Computed values

At the r²SCAN level, K2ZnCoO4 (space group Pc) shows a modulus of rigidity of 20 GPa and a modulus of elasticity of 54 GPa.
According to r²SCAN, a H_i center in W18C19 (space group P-6, hexagonal) has a binding energy for single-H insertion of 0.75 eV, a ΔV on adding one H atom of 0.8 Å3 and a H-induced change in net cell magnetic moment (one atom added) of 0.00 μ_B.